Computed values

* Ge dangling bond back-bonded to three Ge atoms near the GeO$_{2}$/Ge(110) interface, Ge side of interface 1, d = 0.9 Å: TASK (remark: one site in one model; one charge is only metastable; the same calculation in HSE06 failed its lab check on Si and SiC) transition level above valence band of Ge (+1/0) -0.51 eV, transition level above valence band of Ge (0/-1) -0.05 eV
* a Ge vacancy near the interface of HfO2 on Ge(001), 3.2 Å into the Ge from interface 1, the upper (001) face of Ge against HfO2, at a site bonded to 4 Ge: r2SCAN (remark: one site in one model; one charge is only metastable; includes a wider rearrangement of the stack; not converged with the cell's size; the same calculation in HSE06 missed its lab check) transition level above valence band of Ge (-1/-2) 0.81 eV
* Ge vacancy near the Al$_{2}$O$_{3}$/Ge(001) interface, in Ge, 3.3 Å from interface 1 (upper Ge(001) face in contact with Al$_{2}$O$_{3}$), site coordinated by 4 Ge: HSE06 (remark: one site in one model; the defect moves or rebonds away from this site; its rebonding leaves an atom further out short of a bond; not converged with the cell's size; a charge may be bound only by the small cell; this method missed its lab check) transition level above valence band of Ge (-1/-2) 0.48 eV, transition level below conduction band of Ge (-1/-2) 0.19 eV, transition level above valence band of amorphous Al2O3 (-1/-2) 2.76 eV, transition level below conduction band of amorphous Al2O3 (-1/-2) 2.68 eV